DFT results

We ran r²SCAN on a Ga atom (bonded to 4 O; to 5 O without the defect; 2.36 Å from the defect) at an O vacancy holding two H (charge 0; as two H on metals; the missing O was bonded to 2 In and 2 Ga; nearest metals Ga at 1.8 Å, In at 2.1 Å, Ga at 2.4 Å, In at 2.5 Å and In at 3.6 Å) in amorphous InGaZnO4 (cooled at 270 K/ps) (remark: such values missed their lab check; a learned potential made the glass) and found that its quadrupole coupling C_Q of ⁷¹Ga is -15.1 MHz and its field-gradient asymmetry η is 0.56.